Simulation summary

W3Cr2N5 (P-6m2), point defect v_N^{×} (next to 6 W), cell size N_atoms = 40 by rMS-RPBEl → electronic DOS in a window of about ±0.4 eV centered on the Fermi energy 0.662 states/eV per atom
Ca2AuCu (P4/mmm), point defect Ag_Cu, substitution level 1/8 by r²SCAN → electronic DOS in a window of about ±0.4 eV centered on the Fermi energy 0.619 states/eV per atom
La2ZrRh4Sb3 (P-4m2), point defect Bi_Sb (5-fold site), substitution level 1/9 by r2SCAN+rVV10 → electronic DOS in a window of about ±0.4 eV centered on the Fermi energy 0.694 states/eV per atom
Ba2PtCuZn6 (R-3m), Cd substituting for Zn, 1 in 18 by GGA-PBEsol → electronic DOS in a window of about ±0.4 eV centered on the Fermi energy 0.511 states/eV per atom
CrPd5Te (P4/mmm), neutral Pd-on-Te antisite, 28-atom cell by TASK (remark: not the ground state) → electronic DOS in a window of about ±0.4 eV centered on the Fermi energy 0.860 states/eV per atom, spin polarization P close to the Fermi level 48.84 %, M_tot per cell 14.38 μB, largest local spin magnetic moment μ_spin 3.830 μB
Mg3YLu3Co2 (Pm) by GGA-PBEsol → electronic DOS in a window of about ±0.4 eV centered on the Fermi energy 0.870 states/eV per atom, energy of mixing ΔE_mix (reference states: Mg3Y4Co2 and Mg3Lu4Co2, both in space group P2/m) 4.674 meV/atom
ZrNiCuAl (P-3m1), Hg substituting for Al (next to 6 Ni), 1 in 8 by r2SCAN+rVV10+SOC → electronic DOS in a window of about ±0.4 eV centered on the Fermi energy 0.530 states/eV per atom
PdZrWSe6, isolated sheet by LDA → electronic DOS in a window of about ±0.4 eV centered on the Fermi energy 0.290 states/eV per atom
WAs2 (C2/m), Bi substituting for As (8-fold site), 1 in 24 by GGA-PBEsol → electronic DOS in a window of about ±0.4 eV centered on the Fermi energy 0.409 states/eV per atom
BaCa3Al8 (P3m1), point defect Ti_Ca (next to 12 Al, 3 Ba and 1 Ca), substitution level 1/9 by TM → electronic DOS in a window of about ±0.4 eV centered on the Fermi energy 0.519 states/eV per atom, spin polarization P close to the Fermi level -0.06 %, M_tot per cell 0.993 μB, largest local spin magnetic moment μ_spin 0.729 μB
ZrPd7As2 (Fmmm), point defect Pt_Pd (12-fold site), substitution level 1/21 by MVS → electronic DOS in a window of about ±0.4 eV centered on the Fermi energy 0.420 states/eV per atom
Rh6PtGa (C2/m), neutral Pt vacancy, 32-atom cell by HISS → electronic DOS in a window of about ±0.4 eV centered on the Fermi energy 0.641 states/eV per atom
MgLa5Sc2 (I4mm), neutral Sc-on-Mg antisite, 32-atom cell by r²SCAN → electronic DOS in a window of about ±0.4 eV centered on the Fermi energy 1.231 states/eV per atom
HfNb4MoN6 (R3) by r²SCAN → electronic DOS in a window of about ±0.4 eV centered on the Fermi energy 0.190 states/eV per atom
HfSb2 (P4/nmm), neutral Sb vacancy (5-fold site), 24-atom cell by GGA-PBEsol → electronic DOS in a window of about ±0.4 eV centered on the Fermi energy 0.418 states/eV per atom
WCrMn4 (F-43m), point defect Fe_W, substitution level 1/4 by r²SCAN → electronic DOS in a window of about ±0.4 eV centered on the Fermi energy 1.160 states/eV per atom, spin polarization P close to the Fermi level 55.93 %, M_tot per cell 32.43 μB, largest local spin magnetic moment μ_spin 3.016 μB
Mg2Rh3In (P4/mmm), Sn substituting for In, 1 in 4 by WC → electronic DOS in a window of about ±0.4 eV centered on the Fermi energy 0.461 states/eV per atom
Rh2Si (Pnma) by mTASK → electronic DOS in a window of about ±0.4 eV centered on the Fermi energy 0.588 states/eV per atom
LaAuCuPt (Cmc21) by TM → electronic DOS in a window of about ±0.4 eV centered on the Fermi energy 0.400 states/eV per atom
TiNbSi4 (C2/m), neutral Nb vacancy, 36-atom cell by HSE06 → electronic DOS in a window of about ±0.4 eV centered on the Fermi energy 0.242 states/eV per atom
T2-phase Ta5B2Ge, point defect Al_B, 25% Al substitution by GGA-PBEsol → electronic DOS in a window of about ±0.4 eV centered on the Fermi energy 0.398 states/eV per atom
Pt3S2Se2Te2 (P3m1), neutral Pt-on-Te antisite (site 2 of 2), 36-atom cell by rev-vdW-DF2 → electronic DOS in a window of about ±0.4 eV centered on the Fermi energy 0.303 states/eV per atom
GeSi13C2 (Cm), point defect In_Si (site 1 of 10), substitution level 1/26 by GGA-PBEsol → electronic DOS in a window of about ±0.4 eV centered on the Fermi energy 0.168 states/eV per atom
CaNiSi3 (I4mm), point defect v_Si^{×} (5-fold site), cell size N_atoms = 25 by GGA-PBEsol → electronic DOS in a window of about ±0.4 eV centered on the Fermi energy 0.294 states/eV per atom
SrRuGe3 (P63/mmc), point defect v_Ge^{×}, cell size N_atoms = 30 by HSE06 (remark: doubtful: the average over energy may be far from the value at the Fermi level itself, and can even change the other way) → electronic DOS in a window of about ±0.4 eV centered on the Fermi energy 0.249 states/eV per atom
LaCdIn2Al4 (P4/mmm) by r²SCAN → electronic DOS in a window of about ±0.4 eV centered on the Fermi energy 0.349 states/eV per atom
HfPdGe (Cmc21) by N12 → electronic DOS in a window of about ±0.4 eV centered on the Fermi energy 0.266 states/eV per atom
TiPt6Sn (P4/mmm) by optPBE-vdW → electronic DOS in a window of about ±0.4 eV centered on the Fermi energy 0.470 states/eV per atom
Ti3SiCN (P-3m1), point defect v_N^{×}, cell size N_atoms = 48 by GGA-PBEsol → electronic DOS in a window of about ±0.4 eV centered on the Fermi energy 0.366 states/eV per atom
AuZn5 (P-62m), point defect Al_Zn (next to 3 Au and 9 Zn), 3.33% Al substitution by GGA-PBEsol → electronic DOS in a window of about ±0.4 eV centered on the Fermi energy 0.221 states/eV per atom
layered perovskite Sr2VO4, point defect Na_Sr, substitution level 1/10 by GGA-PBEsol → electronic DOS in a window of about ±0.4 eV centered on the Fermi energy 0.334 states/eV per atom, spin polarization P close to the Fermi level 49.43 %, M_tot per cell 2.428 μB, largest local spin magnetic moment μ_spin 0.402 μB
Zr2TaNbTe8 (P-3m1) by rVV10 → electronic DOS in a window of about ±0.4 eV centered on the Fermi energy 0.536 states/eV per atom